{"compound": "Al4SnSiO10", "space_group": "No. 38", "method": "SevenNet-0+D3(BJ) (machine-learned potential)", "remark": "without LO-TO splitting", "ω_max(Γ) [cm⁻¹]": 907}
{"compound": "Tl2BiSbS4", "space_group": "No. 12", "method": "PET-OMAD-S (machine-learned potential)", "shear modulus (VRH average) [GPa]": 22.04, "VRH Young's modulus [GPa]": 56.67}
{"compound": "CaSb2TiS6", "space_group": "No. 146", "method": "SevenNet-l3i5 (machine-learned potential)", "elastic modulus C44 [GPa]": 12.79, "isotropic Poisson ratio (VRH)": 0.321, "speed of sound (longitudinal, polycrystalline) [km s⁻¹]": 3.439, "speed of sound (shear waves, polycrystal) [km s⁻¹]": 1.765, "Debye temperature Θ_D from the average sound velocity [K]": 202.1}
{"compound": "Si2GeSn", "space_group": "P3m1", "system": "-1.5% uniaxial strain along [1-100]", "method": "DFT-PBEsol", "density of electronic states g(E) within roughly 0.2 eV on either side of the Fermi level [states/eV per atom]": 0.130, "energy difference ΔE with respect to the unstrained lattice [meV per atom]": 1.327, "applied uniaxial stress (σ > 0 for tension) [GPa]": -1.163}
{"compound": "La2BiFeO6", "space_group": "No. 187", "method": "RPBE", "formation energy from the elements [eV atom⁻¹]": -2.23}
{"compound": "Co3Au5", "space_group": "No. 99", "method": "PET-OMat-S (machine-learned potential)", "cell volume per atom [A^3/atom]": 15.4}
{"compound": "delafossite AuAlO2", "space_group": "No. 166", "method": "PBEsol+U+D3", "remark": "without LO-TO splitting", "ω_max(Γ) [cm⁻¹]": 717}
{"compound": "GeTi3O8", "space_group": "No. 149", "system": "-4.5% uniaxial strain along [0001]", "method": "GFN1-xTB (tight binding)", "CBM effective mass [m_e]": 2.27}
{"compound": "NbCr3C4", "space_group": "No. 47", "method": "DFT-PBE", "formation energy from the elements [eV atom⁻¹]": -0.02}
{"compound": "Zn4SeTe3", "space_group": "No. 6", "method": "MACE-MPA-0+D3(BJ) (machine-learned potential)", "cell volume per atom [A^3/atom]": 27.1}
{"compound": "V2SSe3", "space_group": "No. 156", "method": "PBE+D3(BJ)", "magnetic moment per atom [Bohr magnetons per atom]": 0.26}
{"compound": "GeTa2C2Sn", "space_group": "No. 156", "system": "+1% biaxial strain in the (0001) plane, other dimensions held", "method": "DFT (r2SCAN)", "density of electronic states g(E) within roughly 0.2 eV on either side of the Fermi level [states/eV per atom]": 0.494}